[DFT (r2SCAN)] Th2AlH4 (space group I4/mcm): G-modulus = 68.8 GPa, Young modulus = 168 GPa, Poisson's ratio = 0.22, density ρ = 8.66 g/cm³, bulk modulus of elasticity = 101 GPa, universal elastic anisotropy (A_U) = 0.05
[r2SCAN+U+rVV10] TlAg2MnCl6 (space group P1): normalized first moment of the occupied Mn 3d projected density of states about E_F = -3.29 eV, electron occupation of the 3p subshell per chlorine atom = 5.5, normalized first moment of the occupied Cl 3p projected density of states about E_F = -2.83 eV
[DFT (r2SCAN)] HfCo4Ni (space group F-43m): unsigned on-site spin magnetic moment (Hf, w/ SOC) = 0.33 Bohr magnetons, unsigned on-site spin magnetic moment (Co, w/ SOC) = 1.76 Bohr magnetons, unsigned on-site spin magnetic moment (Ni, w/ SOC) = 0.60 Bohr magnetons, net μ_spin (SOC) = 6.54 μB per formula unit
[DFT (r2SCAN)] ordered NiRhGe0.5Si0.5 (space group Pmc2_1): formation energy per atom = -0.57 eV per atom